Simulation summary

AlInGa2P3As (space group Ima2); PET-OMat-S (machine-learned potential); energy of formation -0.38 eV per atom
lutetium scandium oxide (space group #156); DFT (PBEsol); energy of formation -3.55 eV per atom
SnPbZrTiO$_6$ (space group #44), ε$_{biax}$ = +2.4% in the (001) plane; DFT (r2SCAN); longest distance from O to its first shell of neighbours 2.126 Å; strain normal to the (001) plane -3.644 %
Ga$_6$PAs$_5$ (space group #156), ε$_{biax}$ = -2.4% in the (10-10) plane; DFT (PBEsol); volume 21.5 Å³ per atom